Formula	Symmetry	Case	Functional	Remark	(PF/τ)_max (300 K) [×10¹⁰ W/(m K² s)]	(PF/τ)_max (600 K) [×10¹⁰ W/(m K² s)]	(PF/τ)_max (900 K) [×10¹⁰ W/(m K² s)]
rhombohedral SSb₂Te₂	R-3m, no. 166	positive charge carriers (holes)	r²SCAN + spin-orbit coupling	The undoped crystal's own electrons and holes change the coefficient by 10 μV/K or more up to 10¹⁸ per cm³ at 300 K, up to 10¹⁹ at 600 K and up to 10¹⁹ at 900 K, and the second set's often at heavier doping and lower temperature too. Those values hang on the gap, and on giving electrons and holes the same relaxation time. r2SCAN usually makes a gap too narrow. HSE06 gives these bands a gap of 0.15 eV	19	53	87
monoclinic tin(IV) selenite	P2₁/c, no. 14	n-type conduction	HSE06 + spin-orbit coupling	-	9.5	23	34